First-principles data

Calculations on a cadmium-on-silicon substitution in α-quartz silicon dioxide (charge +1, spin 3/2, about C1 symmetry, nucleus: O with 1 Si at 1.67 Å and 1 Cd at 2.36 Å, 2.78 Å from the atom with the most spin, mean of 2 alike) with HSE06 (remark: a lower, rearranged state exists) yield a principal component of A(¹⁷O) with the smallest absolute value of 27.4 MHz, an intermediate-magnitude principal value of the ¹⁷O hyperfine tensor of 27.8 MHz, an oxygen-17 hyperfine interaction tensor eigenvalue farthest from zero of -104 MHz and a core-polarization contribution to the ¹⁷O isotropic hyperfine coupling constant of 36.7 MHz. With HSE06, we obtain for La on Hf's site next to Si on Hf's site in HfO2 in Pca21 (charge 0, spin 1/2, about C1 symmetry, nucleus: O with 1 Si at 1.70 Å, 1 Hf at 2.23 Å and 1 La at 2.59 Å, 2.09 Å from the atom with the most spin) (remark: a lower, rearranged state exists; the electron may be partly the host's own) a principal component of A(¹⁷O) with the smallest absolute value of -32.1 MHz, an intermediate-magnitude principal value of the ¹⁷O hyperfine tensor of -32.3 MHz, an oxygen-17 hyperfine interaction tensor eigenvalue farthest from zero of -185 MHz and a core-polarization contribution to the ¹⁷O isotropic hyperfine coupling constant of 42.9 MHz.